Computed values

We ran r2SCAN on ZrAsSe in Immm and found that its absorption of a small sphere in water (400 to 700 nm) is 9.8 μm²/μm³ and its absorption of a small sphere in water (700 to 1350 nm) is 5.3 μm²/μm³. We ran r2SCAN on Ir$_{4}$FeY$_{2}$Si$_{3}$ in P$\bar{4}$m2 and found that its field gradient Vzz (Y) is 3.38 ×10²¹ V/m², its field gradient's asymmetry (Y) is 0.63, its field gradient Vzz (Fe) is 1.48 ×10²¹ V/m² and its field gradient's asymmetry (Fe) is 0.00. When Cs3Cu2MnCl8 in P21/m is calculated with r2SCAN+U+rVV10, the mean Bader charge (Cs) is 0.88 e, the mean Bader charge (Cu) is 0.82 e, the mean Bader charge (Mn) is 1.47 e and the mean Bader charge (Cl) is -0.72 e. We ran r2SCAN on Cd$_{2}$SeO$_{3}$F$_{2}$ in Pnma and found that its electron effective mass is 1.40 electron masses.